1. InAlP2(001) contacted by Sb: r2SCAN interfacial energy per unit area (γ_int) 0.63 J/m²
2. Si(001) contacted by Rh2Si, with segregated Y: r2SCAN interfacial energy per unit area (γ_int) -0.06 J/m²
3. Hf5Si3 on Si(111), with segregated Y: r2SCAN interfacial energy per unit area (γ_int) 0.64 J/m²
4. WSi2 on Si(110), with segregated Te: r2SCAN interfacial energy per unit area (γ_int) 1.79 J/m²
5. Gd5Si3 on Si(001), with segregated Zr: r2SCAN interfacial energy per unit area (γ_int) 0.11 J/m²
6. 6H-SiC(0001) contacted by Pt3Zn: r2SCAN interfacial energy per unit area (γ_int) 0.06 J/m²
7. PdGa on ZnS(001): r2SCAN interfacial energy per unit area (γ_int) 1.30 J/m²
8. CdS(0001) contacted by MoPt2Si3: r2SCAN interfacial energy per unit area (γ_int) 0.92 J/m²